Calculated properties

According to PET-OMAD-S (machine-learned potential), HfTa2C3 (hafnium tantalum carbide) in #71 (-1.5% biaxial (001) strain at constant perpendicular cell length) has a ΔE vs. the undeformed cell of 11.11 meV atom⁻¹ and a mean in-plane stress (negative in compression) of -10.88 GPa. At the SevenNet-l3i5 (machine-learned potential) level, Nb4TiN5 (niobium titanium nitride) in #139 ((100) in-plane biaxial strain of +0.5%) shows a ΔE vs. the undeformed cell of 0.503 meV atom⁻¹ and a mean in-plane stress (negative in compression) of 1.513 GPa. According to PBEsol, zinc-blende InP in F-43m (+2.4% uniaxial strain along [001], other dimensions held) has a ΔE vs. the undeformed cell of 4.247 meV atom⁻¹ and an axial stress under uniaxial loading (tensile positive) of 2.211 GPa. At the PET-OMat-S (machine-learned potential) level, RuNi2Si6 (ruthenium nickel silicide) in #164 (sheared by +4.5% between the [11-20] and [1-100] axes) shows a ΔE vs. the undeformed cell of 2.483 meV atom⁻¹ and a shear component of the stress tensor of 1.255 GPa. According to PET-OMAD-S (machine-learned potential), CGe3Si8 in #8 (-1.5% uniaxial deformation along [100]) has a ΔE vs. the undeformed cell of 1.172 meV atom⁻¹ and an axial stress under uniaxial loading (tensile positive) of -1.296 GPa. At the PET-OMat-S (machine-learned potential) level, hexagonal close-packed Zn (+2% [0001] uniaxial strain, lateral dimensions fixed) (remark: doubtful: it relaxed to a cell whose proportions differ from the given one's by over 8%) shows a ΔE vs. the undeformed cell of 1.047 meV atom⁻¹ and an axial stress under uniaxial loading (tensile positive) of 1.055 GPa. According to SevenNet-0 (machine-learned potential), hexagonal diamond Si in #194 ((0001) in-plane biaxial strain of +3.6%) has a ΔE vs. the undeformed cell of 27.74 meV atom⁻¹ and a mean in-plane stress (negative in compression) of 5.646 GPa. According to optB88-vdW, h-BN in #194 (sheared by +2.25% between the [11-20] and [1-100] axes) has a ΔE vs. the undeformed cell of 4.874 meV atom⁻¹ and a shear component of the stress tensor of 7.674 GPa. At the PET-OMat-S (machine-learned potential) level, intermetallic RuFe2Pt in #123 (-0.8% uniaxial deformation along [110]) shows a ΔE vs. the undeformed cell of 0.630 meV atom⁻¹ and an axial stress under uniaxial loading (tensile positive) of -1.909 GPa. According to MACE-MPA-0 (machine-learned potential), RuCo3Si4 (ruthenium cobalt silicide) in #146 ((0001) in-plane biaxial strain of -2%) has a ΔE vs. the undeformed cell of 12.15 meV atom⁻¹ and a mean in-plane stress (negative in compression) of -8.769 GPa. According to PBE+D3, AgCuO (silver copper oxide) in #67 (+3.6% uniaxial deformation along [001]) has a ΔE vs. the undeformed cell of 0.475 meV atom⁻¹ and an axial stress under uniaxial loading (tensile positive) of 0.359 GPa. At the PBEsol level, Cd2InGa3O8 in R-3m (-1.2% biaxial strain in the (0001) plane) shows a ΔE vs. the undeformed cell of 3.147 meV atom⁻¹ and a mean in-plane stress (negative in compression) of -3.268 GPa.